reaction Ru(C6H6)(tmm)* + O* → Ru(CH2C(CH)CH2)(C6H6)* + OH* on Ru(0001), tmm: trimethylenemethane
functional: rev-vdW-DF2
TS C···H distance (bond cleavage): 1.52 Å
H–O distance in the transition state, forming bond: 1.30 Å
ν_imag of the transition state (magnitude, slab frozen): 1485 cm-1
net Bader charge of the adsorbate at the transition state: -0.66 e
zero-point vibrational energy correction to the forward reaction barrier: -0.13 eV

*CH3CH2CH2C → *CH3CH2CHC + *H over Mo(110)
functional: rev-vdW-DF2
TS C···H distance (bond cleavage): 1.58 Å
ν_imag of the transition state (magnitude, slab frozen): 902 cm-1
net Bader charge of the adsorbate at the transition state: -1.06 e
zero-point vibrational energy correction to the forward reaction barrier: -0.15 eV